Calculated properties

vdW-DF-C09 predicts that IrLaO6Sb (P312) (lattice fixed to that of LaTaSbO6) has a net magnetization of 0.10 Bohr magnetons per atom.
PBEsol predicts that Ca4Ni4Al (C2/m) (+1.5% biaxial strain in the (010) plane) has a strain-induced change in total energy of 2.847 meV/atom and a mean in-plane stress σ_∥ (positive = tensile) of 1.474 GPa.
vdW-DF3-opt2 predicts that the calcium nitride CaN6 (P21/m) has a volume of 12.7 A^3/atom.
PBEsol predicts that NiCuIn2Bi4 (P3m1) has a volume of 25.0 A^3/atom.
PET-OMAD-S (machine-learned potential) predicts that ordered WFe3Si0.5Ge1.5 (I4mm) (biaxial ε_∥ = -1.2%, (001) plane) has a strain-induced change in total energy of 4.037 meV/atom and a mean in-plane stress σ_∥ (positive = tensile) of -4.636 GPa.
PBEsol+SOC predicts that D019 Fe3Ga (+2% uniaxial deformation along [0001]) has an electronic DOS in a window of about ±0.2 eV centered on the Fermi energy of 0.720 states/eV per atom, a highest spin moment of any atom of 2.189 μ_B and a largest magnitude of the atomic orbital moment μ_L of 0.053 μ_B. In experiments on unstrained Fe3Ga (Fm-3m), the ordered moment is 2.18 μB (for Fe, 298 K, site D).
r²SCAN gives AlBHgO6Sn (R3) a m_e* of 0.33 m_0.
PBEsol+DMFT gives Mo3S5Te3Zr (P3m1) a maximum PM-phase persistent d-shell moment of 0.074 μ_B, a maximum equal-time d-shell moment of 1.765 μ_B and a quasiparticle mass renormalization of 1.017.
r2SCAN+D3(BJ) predicts that Bi4Te4SeS (P2/m) (-1.5% uniaxial strain along [010]) has a volume of 32.2 A^3/atom.
DD-RSH-CAM gives 2H-S2W (+1.2% [11-20]/[1-100] shear strain) a theoretical band gap of 1.70 eV. Experiment gives unstrained S2W (P63/mmc) a band gap of 1.3 eV (approximate).
PBEsol0 predicts that rhombohedral Lu6MoO12 (R-3) has a volume of 12.5 A^3/atom.
r2SCAN+D3(BJ) gives ZrO5 (Cmcm) a crystallographic density D_x of 3.580 g cm⁻³, a ⟨d_NN⟩ of 1.673 Å, a length of lattice vector a of 3.144 Å, a lattice parameter b of 10.01 Å, a unit-cell edge length c of 10.09 Å and an O-site bond distance averaged over the first neighbor shell of 2.043 Å.
r2SCAN+D3(BJ) predicts that HfSnSe4 (P-3m1) (-1% biaxial strain in the (0001) plane) has a softest optical mode frequency at q = 0 (negative if unstable) of 20.25 1/cm.
r2SCAN+rVV10 predicts that Ca4CoNi3Ga8 (Cm) has a volume of 17.7 A^3/atom.
PBEsol gives BaCaSn2O6 (Amm2) a theoretical smallest valence-to-conduction band gap at the same k-point of 1.861 eV.
HSE06 predicts that the chromium zinc oxide Cr3Zn3O8 (R-3m) has a highest spin moment of any atom of 2.693 μ_B.